Calculated properties

ωB97M-V//ωB97X-D3(BJ) predicts that gaseous WF5(NEtMe) (name: (ethylmethylamido)pentafluorotungsten) has a W-centred 5d character of the orbital holding the additional electron in the structurally relaxed anion of 70 %, a F-centred 2p character of the orbital holding the additional electron in the structurally relaxed anion of 21 %, a fraction of the excess-electron orbital not spanned by the occupied free-atom shells at the anion equilibrium geometry of 6 % and a r$_{rms}$ of the extra electron's orbital in the relaxed anion of 1.4 Å.

ωB97M-V//ωB97X-D3(BJ) predicts that gaseous WO2F (name: fluorodioxotungsten) has a W-centred 5d character of the orbital holding the additional electron in the structurally relaxed anion of 56 %, a W-centred 6s character of the orbital holding the additional electron in the structurally relaxed anion of 40 % and a r$_{rms}$ of the extra electron's orbital in the relaxed anion of 1.6 Å.